crystal; system; functional; remark; shortest B–Cl bond length [Å]; max. B-Cl bond distance [Å]; interatomic distance of the B-O bond (adsorbate to substrate) [Å]; vertical distance above the highest heavy atom of the adsorbate-free surface [Å]
bare amorphous Al2O3; B atom (bonded to 3 Cl, and to O of the surface) of intact adsorbed BCl3, coverage 0.90 per nm²; r2SCAN+rVV10; "one small patch, and a learned potential made the glass; at best metastable, as a reacted form is lower; a bond of the surface opens"; 1.79; 1.97; 1.43; 1.1